Simulation summary

Crystal	Case	Method	Remark	Result
O interstitial in 1:4:1 (In:Ga:Zn) amorphous In-Ga-Zn oxide	at a site where it rests at charge 0 as a peroxide ion, with O bonded to Zn at 1.96 Å, Ga at 2.08 Å, and O bonded to Ga at 1.88 Å, Zn at 2.08 Å	HISS	a learned potential made the glass; not checked against measurements, and a related check on crystals missed; a single hole may be bound too weakly; one site in one model	(−/0) charge transition level below the CBM 0.75 eV; (2−/−) charge transition level below the CBM 1.68 eV; (−/0) charge transition level above the VBM 3.24 eV; (2−/−) charge transition level above the VBM 2.31 eV
gas-phase oxidative addition Pt(CH3)2(cod) + Si2H6 → Pt(SiH3)2(CH3)2(cod)	cod: 1,5-cyclooctadiene	ωB97M-V//ωB97X-D3(BJ)	this method missed its lab check on activation energies	activation enthalpy at 298 K relative to the separated reactants on the singlet surface 67.7 kJ mol⁻¹